compound & space group & case & method & remark & work function [eV] \\
\hline
(10-10) MnIr₃Al₂ surface & P-3m1, #164 & 7.3 Å film & DFT (PBEsol) & - & 4.80 \\
(100) GdMn₂Si₂ surface & I4/mmm, #139 & 5.8 Å film & HSE06 hybrid DFT & doubtful & 4.03 \\
Zr4GeSi & P4/mcc & (101) surface, 8.3 Å film & HISS & - & 3.33 \\
Mo2AsS2 & P21/m & (010) surface, 9.5 Å film & r2SCAN+SOC & - & 4.53 \\